First-principles data

## RhAl (Pm-3m), vacancy-mediated Nb diffusion, substitutional on the Al site, paired with V_Al
DFT-r2SCAN results
remark: this method missed its lab check
diffusion activation energy at constant vacancy concentration: 2.84 eV

## Ti2AlC (P6_3/mmc), vacancy-mediated Rh diffusion, substitutional on the Al site, paired with V_Al
RPBE on r2SCAN geometries results
remark: the same calculation in r2SCAN missed its lab check
diffusion activation energy at constant vacancy concentration: 0.60 eV